Calculated properties

formula  symmetry  case  functional  result
Sr₄Cu₂Al₃  C2/m  (110) slab, t_film = 7.8 Å  BEEF-vdW  density of electronic states g(E) within roughly 0.2 eV on either side of the Fermi level 0.845 states/eV per atom
Ba₂CoN₂  -  film, in (001) orientation,, thickness ≈ 13 Å, indices referred to the ordered cell  r2SCAN  density of electronic states g(E) within roughly 0.2 eV on either side of the Fermi level 0.239 states/eV per atom; spin polarization near the Fermi level 56.38 %; largest atomic spin magnetic moment 2.207 μ_B